Task: estimate the r2SCAN meta-GGA result for BaTi$_{2}$GaO$_{6}$ [Cm, #8].
Answer: maximum local spin moment 0.726 μ_B

Task: estimate the DFT-LDA result for Sr3MnN3 [Cmcm].
Answer: maximum local spin moment 1.481 μ_B